Simulation summary

[rev-vdW-DF2] AsGaO3 (#99): lowest optical phonon at the zone centre (negative if imaginary) = -206.5 cm⁻¹
[PET-MAD-S 1.6 (machine-learned potential)] CaGa2Po4 (#97): lowest optical phonon at the zone centre (negative if imaginary) = 41.99 cm⁻¹
[PBEsol] Zr4Ga3Al (Pmm2): lowest optical phonon at the zone centre (negative if imaginary) = 63.11 cm⁻¹
[PBEsol] FeRh2In3 (P4/mmm) (remark: not the ground state): lowest optical phonon at the zone centre (negative if imaginary) = 81.09 cm⁻¹
[MACE-MPA-0 (machine-learned potential)] CrRhAu (#129) (remark: not the ground state): lowest optical phonon at the zone centre (negative if imaginary) = 47.00 cm⁻¹
[HISS] HfPdAuAl (#216): lowest optical phonon at the zone centre (negative if imaginary) = 73.47 cm⁻¹
[PET-OMat-S+D3(BJ) (machine-learned potential)] In2B2Al3P7 (#160): lowest optical phonon at the zone centre (negative if imaginary) = 36.67 cm⁻¹
[MACE-MPA-0 (machine-learned potential)] Pd3Al5 (#47): lowest optical phonon at the zone centre (negative if imaginary) = 61.77 cm⁻¹
[HSEsol] HfTa (#221), -2.25% biaxial strain in the (001) plane: lowest optical phonon at the zone centre (negative if imaginary) = 131.5 cm⁻¹
[PBEsol] CsCl-type AgCd, +1.5% biaxial strain in the (001) plane: lowest optical phonon at the zone centre (negative if imaginary) = 132.8 cm⁻¹
[PET-OMat-S (machine-learned potential)] Sc4CoAg3 (#123): lowest optical phonon at the zone centre (negative if imaginary) = 55.95 cm⁻¹
[HSE06] Ni5CuAl4 (#123): lowest optical phonon at the zone centre (negative if imaginary) = 94.54 cm⁻¹
[PET-OMat-S (machine-learned potential)] CrRu8 (#139): lowest optical phonon at the zone centre (negative if imaginary) = 122.0 cm⁻¹
[PBEsol] TaRuPd4 (F-43m): lowest optical phonon at the zone centre (negative if imaginary) = -66.22 cm⁻¹
[MACE-MPA-0 (machine-learned potential)] Mo2RhAl (#123): lowest optical phonon at the zone centre (negative if imaginary) = 131.6 cm⁻¹
[PET-OMat-S (machine-learned potential)] Ti2Ni7 (#69): lowest optical phonon at the zone centre (negative if imaginary) = -61.99 cm⁻¹
[MACE-MPA-0 (machine-learned potential)] CdSbO2Cl (#12): lowest optical phonon at the zone centre (negative if imaginary) = 23.58 cm⁻¹
[EAM (force field)] W2Co2Ni3 (#65): lowest optical phonon at the zone centre (negative if imaginary) = -110.4 cm⁻¹
[SevenNet-l3i5 (machine-learned potential)] InLaAu2Zn2 (#12): lowest optical phonon at the zone centre (negative if imaginary) = 27.49 cm⁻¹
[PET-OMAD-S (machine-learned potential)] AgCd2AlSe4 (Cm): lowest optical phonon at the zone centre (negative if imaginary) = 23.94 cm⁻¹
[PBEsol] RuNi3Al4 (#123): lowest optical phonon at the zone centre (negative if imaginary) = 121.8 cm⁻¹
[SevenNet-0 (machine-learned potential)] Sc3Co4Cu (#166): lowest optical phonon at the zone centre (negative if imaginary) = 83.40 cm⁻¹
[PBEsol] V5MoRu4 (#123): lowest optical phonon at the zone centre (negative if imaginary) = 70.86 cm⁻¹
[SevenNet-l3i5 (machine-learned potential)] Co6IrPt (#123): lowest optical phonon at the zone centre (negative if imaginary) = 45.35 cm⁻¹